V2CdMnO7 (C2) was studied in DFT-PBEsol (remark: not the ground state; doubtful: it includes the strain energy of another functional's geometry), where its energy of mixing from Mn2V2O7 and Cd2V2O7 in the C2/m structure equals 7.342 meV/atom.